DFT results

Q: What does ωB97M-V//ωB97X-D3(BJ) give for the pre-reaction complex of the gas-phase protolysis Rh(CH$_3$O)$_2$F$_4$ + CH$_3$OH → Rh(CH$_3$O)$_3$F$_3$ + HF (quartet electronic state) (remark: not checked against measurements)?
A: The 298 K enthalpy referenced to the isolated reactants is -58.2 kJ mol⁻¹.

Task: estimate the PW6B95-D3(BJ)//ωB97X-D3(BJ) result for an intermediate of the gas-phase ligand exchange Rh(EtCp)(cod) + Al(CH3)3 → Rh(CH3)(cod) + Al(EtCp)(CH3)2 (singlet, with both the old and the new bonds; cod: 1,5-cyclooctadiene) (remark: not checked against measurements).
Answer: 298 K enthalpy referenced to the isolated reactants 14.0 kJ mol⁻¹

Q: What does ωB97M-V//ωB97X-D3(BJ) give for the reactant complex of the gas-phase ligand exchange Mo((CH3)3CN)2Cl2 + AlH3 → MoH((CH3)3CN)2Cl + AlH2Cl (singlet) (remark: not checked against measurements)?
A: The 298 K enthalpy referenced to the isolated reactants is -119.0 kJ mol⁻¹.

Task: estimate the r2SCAN-D4//ωB97X-D3(BJ) result for the product complex of the gas-phase protonolysis Zr(N(CH$_3$)$_2$)4 + CH$_3$OH → Zr(N(CH$_3$)$_2$)3(CH$_3$O) + HN(CH$_3$)$_2$ (spin multiplicity 1) (remark: not checked against measurements).
Answer: 298 K enthalpy referenced to the isolated reactants -131.7 kJ mol⁻¹

Task: estimate the ωB97M-V//ωB97X-D3(BJ) result for an intermediate of the gas-phase ligand exchange NiCp(NO) + AlH3 → NiH(NO) + AlH2Cp (S = 0, new bonds formed and old bonds not yet broken) (remark: not checked against measurements; spin-contaminated).
Answer: 298 K enthalpy referenced to the isolated reactants -39.5 kJ mol⁻¹

Q: What does PW6B95-D3(BJ)//ωB97X-D3(BJ) give for the product complex of the gas-phase ligand exchange Co(Me-amd)2 + AlCl3 → Co(Me-amd)Cl + Al(Me-amd)Cl2 (quartet; Me-amd: N,N'-dimethylacetamidinate) (remark: not checked against measurements)?
A: The 298 K enthalpy referenced to the isolated reactants is -274.9 kJ mol⁻¹.

Q: What does ωB97M-V//ωB97X-D3(BJ) give for the reactant complex of the gas-phase protolysis MoHCp(CO)3 + HCOOH → MoH(HCOO)(CO)3 + CpH (spin multiplicity 1) (remark: not checked against measurements)?
A: The 298 K enthalpy referenced to the isolated reactants is -21.1 kJ mol⁻¹.

Q: What does r2SCAN-D4//ωB97X-D3(BJ) give for the product complex of the vapor-phase ligand redistribution RuF5 + BCl3 → RuClF4 + BCl2F (multiplicity = 4) (remark: not checked against measurements)?
A: The 298 K enthalpy referenced to the isolated reactants is -133.1 kJ mol⁻¹.

Q: What does ωB97M-V//ωB97X-D3(BJ) (ωB97X-V for some structures) give for the initial complex of WH$_3$(O)Cl with BH$_3$ on the gas-phase ligand-exchange pathway to WH$_4$(O) + BH$_2$Cl (spin multiplicity 1) (remark: not checked against measurements)?
A: The 298 K enthalpy referenced to the isolated reactants is -124.0 kJ mol⁻¹.

Task: estimate the PBE0-D3(BJ)//ωB97X-D3(BJ) result for the pre-reaction complex of the gas-phase protolysis CuCl + HBr → CuBr + HCl (spin multiplicity 1) (remark: not checked against measurements).
Answer: 298 K enthalpy referenced to the isolated reactants -87.1 kJ mol⁻¹

Q: What does r2SCAN-D4//ωB97X-D3(BJ) give for the product complex of the vapor-phase ligand redistribution Rh(CH$_2$CHCH$_2$)$_3$ + GeH$_4$ → RhH(CH$_2$CHCH$_2$)$_2$ + GeH$_3$CH$_2$CHCH$_2$ (spin multiplicity 1) (remark: not checked against measurements)?
A: The 298 K enthalpy referenced to the isolated reactants is -7.1 kJ mol⁻¹.

Q: What does r2SCAN-D4//ωB97X-D3(BJ) (ωB97X-V for some structures) give for the initial complex of WH$_3$(O)Cl with AlH$_3$ on the gas-phase ligand-exchange pathway to WH$_4$(O) + AlH$_2$Cl (spin multiplicity 1) (remark: not checked against measurements)?
A: The 298 K enthalpy referenced to the isolated reactants is -127.8 kJ mol⁻¹.

Task: estimate the r2SCAN-D4//ωB97X-D3(BJ) result for the reactant complex of the gas-phase protolysis TaH3Cp2 + HBr → TaH2Cp2Br + H2 (spin multiplicity 1) (remark: not checked against measurements).
Answer: 298 K enthalpy referenced to the isolated reactants -36.8 kJ mol⁻¹

Q: What does ωB97M-V//ωB97X-D3(BJ) give for the initial complex of BBr$_3$ with Al(C$_2$H$_5$)$_3$ on the gas-phase ligand-exchange pathway to BBr$_2$CH$_2$CH$_3$ + Al(C$_2$H$_5$)$_2$Br (spin multiplicity 1) (remark: not checked against measurements)?
A: The 298 K enthalpy referenced to the isolated reactants is -29.6 kJ mol⁻¹.

Task: estimate the ωB97M-V//ωB97X-D3(BJ) result for the reactant complex of the gas-phase ligand exchange GaH2(C2H5) + BH3 → GaH3 + BH2CH2CH3 (singlet) (remark: not checked against measurements).
Answer: 298 K enthalpy referenced to the isolated reactants -142.9 kJ mol⁻¹

Task: estimate the ωB97M-V//ωB97X-D3(BJ) result for the reactant complex of the gas-phase protolysis RuOF4 + (CH3)3CNH2 → RuO((CH3)3CNH)F3 + HF (singlet) (remark: not checked against measurements).
Answer: 298 K enthalpy referenced to the isolated reactants -113.3 kJ mol⁻¹

Q: What does PBE0-D3(BJ)//ωB97X-D3(BJ) give for the initial complex of GaH$_2$(C$_2$H$_5$) with AlH$_3$ on the gas-phase ligand-exchange pathway to GaH$_3$ + AlH$_2$(C$_2$H$_5$) (spin multiplicity 1) (remark: not checked against measurements)?
A: The 298 K enthalpy referenced to the isolated reactants is -136.5 kJ mol⁻¹.

Task: estimate the PBE0-D3(BJ)//ωB97X-D3(BJ) result for the association complex formed by W(CH3)6 and AlCl3 in the gas phase before they exchange ligands to yield W(CH3)5Cl and Al(CH3)Cl2 (multiplicity = 1) (remark: not checked against measurements).
Answer: 298 K enthalpy referenced to the isolated reactants -62.0 kJ mol⁻¹

Task: estimate the r2SCAN-D4//ωB97X-D3(BJ) result for the product complex of the vapor-phase ligand redistribution RhCl3 + SiH2I2 → RhCl2I + SiH2ClI (multiplicity = 1) (remark: not checked against measurements; a ground state's spin is unsure).
Answer: 298 K enthalpy referenced to the isolated reactants -172.1 kJ mol⁻¹

Q: What does ωB97M-V//ωB97X-D3(BJ) give for the product complex of the gas-phase ligand exchange PtH(CH3)(cod) + AlH3 → PtH2(cod) + AlH2(CH3) (singlet; cod: 1,5-cyclooctadiene) (remark: not checked against measurements)?
A: The 298 K enthalpy referenced to the isolated reactants is -163.7 kJ mol⁻¹.

Task: estimate the PBE0-D3(BJ)//ωB97X-D3(BJ) result for the reactant complex of the gas-phase ligand exchange Cu(acac)2 + Al(C2H5)3 → Cu(C2H5)(acac) + Al(C2H5)2(acac) (doublet; acac: acetylacetonate) (remark: not checked against measurements).
Answer: 298 K enthalpy referenced to the isolated reactants -93.5 kJ mol⁻¹

Q: What does r2SCAN-D4//ωB97X-D3(BJ) give for the reactant complex of the gas-phase protolysis Hf(OH)2Cl2 + H2O → Hf(OH)3Cl + HCl (singlet) (remark: not checked against measurements)?
A: The 298 K enthalpy referenced to the isolated reactants is -63.2 kJ mol⁻¹.

Q: What does PW6B95-D3(BJ)//ωB97X-D3(BJ) give for the reactant complex (RC) for the abstraction Al(CH$_3$)$_2$Cl(g) + O(g) → Al(CH$_2$)(CH$_3$)Cl(g) + OH(g) (S = 1) (remark: not checked against measurements)?
A: The 298 K enthalpy referenced to the isolated reactants is -151.7 kJ mol⁻¹.

Task: estimate the ωB97M-V//ωB97X-D3(BJ) result for the precursor complex for gas-phase protolysis, ZnCl$_2$ + (CH$_3$)$_3$CNH$_2$ → Zn((CH$_3$)$_3$CNH)Cl + HCl (spin multiplicity 1) (remark: not checked against measurements).
Answer: 298 K enthalpy referenced to the isolated reactants -109.7 kJ mol⁻¹